{"compound": "Au2La2Ca3", "space_group": "C2/m", "method": "DFT-r2SCAN", "mean Bader charge (Ca) [e]": 1.22, "mean Bader charge (La) [e]": 0.40, "mean Bader charge (Au) [e]": -2.23}
{"compound": "TlVSbI6", "space_group": "P312", "method": "r2SCAN+U+rVV10", "mean Bader charge (Tl) [e]": 0.62, "mean Bader charge (V) [e]": 1.23, "mean Bader charge (Sb) [e]": 1.06, "mean Bader charge (I) [e]": -0.49}